Formula; Case; Method; Remark; Result
TiN(111) covered by 2/3 ML O + 1/3 ML OH, both on the N sites that continue the bulk lattice; "N atom (in C2H7N, which has no bond to the surface; bonded to H and 2 C) of reacted Sn(NMe2)4 (split into C6H20N3Sn (with H2 from the slab, with no bond to the surface) and C2H7N (with H from the slab, with no bond to the surface)), adsorbed at an areal density of 1.08/nm²"; r2SCAN ΔSCF on r2SCAN+rVV10 geometries; "its lab check passed, but had no case like this; an idealized termination; other products may be lower"; initial-state part of the N 1s shift (relative to the substrate's own line) -0.16 eV
clean (0001) surface of β-Si3N4; "surface N atom (bonded to 2 Si, and to O of the adsorbate; 0.2 Å below the adsorbate-free surface's top heavy atom) beside reacted O3 (split into O (on Si) and O2 (on N and Si)), adsorbed at an areal density of 0.67/nm²"; r2SCAN ΔSCF on r2SCAN+rVV10 geometries; "its lab check passed, but had no case like this; the surface is metastable, as it has a lower form; other products may be lower"; initial-state part of the N 1s shift (relative to the substrate's own line) 2.80 eV
bare Cu(111); "N atom (bonded to 3 C; one of 2 alike) of intact adsorbed 1,3-dimethylimidazol-2-ylidene, coverage 1.14 per nm²"; r2SCAN ΔSCF on r2SCAN+rVV10 geometries; not checked against measurements; initial-state part of the N 1s shift (relative to N bonded to 3 C in gaseous IMe, after adding the adsorbate-free surface's work function) 2.36 eV
nitrided SiO2 on 4H-SiC(11-20); "N atom (bonded to 3 Si at 1.76 to 1.79 Å; 1.8 Å from the defect's centre; 0.9 Å into the 4H-SiC from the interface) at a Si dangling bond (backed by two C and one N) (charge 0; spin moment 1 μB; 0.7 Å into the 4H-SiC from the interface) in a stack"; PBEsol ΔSCF on HSE06 geometries; "atoms' shifts narrowly missed their lab check; one small model of the interface"; "initial-state part of the N 1s shift (relative to the same atom without the defect) 0.07 eV; final-state (screening) part of the N 1s shift (relative to the same atom without the defect) -0.09 eV"